[LAK] Sr3AsClBr2 (P4/mmm), +0.5% biaxial strain in the (001) plane: m_e* = 0.43 m0
[DFT (LDA)] YScGaN3 (Imm2), at 5 GPa: m_e* = 0.34 m0
[hybrid DFT (HSE06)] In2Al4As5P (P3m1, No. 156) (remark: doubtful): m_e* = 0.13 m0
[AM05] TlRbK2Cl4 (P2/m, No. 10): m_e* = 0.69 m0